Computed values

Compound	Space group	Method	Real part of the relative permittivity at 633 nm	Imaginary part of the dielectric function at 633 nm
C15 Fe2Ti	-	r2SCAN	-6.8	34
Ga8YCa2	Immm	r2SCAN	3.0	24
Sn2Mg3Sr	C2/m	r2SCAN	11	27
Sn2Sr3N2	I4/mmm	r2SCAN	4.4	3.4
Al2CuSr2	Immm	r2SCAN	-3.6	11
NiCo3N	Pm-3m	r2SCAN	-0.08	20
Ni2KP2	C2/m	r2SCAN	-2.1	18
Al3Rh4Y	R-3m	r2SCAN	-0.55	18
InNb2C	R-3m	r2SCAN	4.6	16
TiZrGe	P-62m	r2SCAN	-4.0	18
FeCoSr2O6	Cmmm	r2SCAN+U	0.82	9.2
Hf2AlSi	P21/m	r2SCAN	5.4	19
CrN	P6_3/mmc	r2SCAN	14	13
Ga2MgSrSi	Imm2	r2SCAN	10	21
AuPtY2	Pmc2_1	r2SCAN	-4.0	12
Ga9Ir2Ca	P6/mmm	r2SCAN	18	35
PdYGe2	Immm	r2SCAN	0.97	20
Zr3Al	Pm-3n	r2SCAN	-8.2	25
Fe2Rh	P-3m1	r2SCAN	-2.0	25
Ca2Rh12Si7	P-6	r2SCAN	-1.1	23
ZnNi2ScY	Imm2	r2SCAN	-1.9	18
Ag4Pd2Ca	I4/mmm	r2SCAN	-8.5	12
Nb3Au	Cmmm	r2SCAN	-10	25
Pd4Mg4Y3	Immm	r2SCAN	-12	12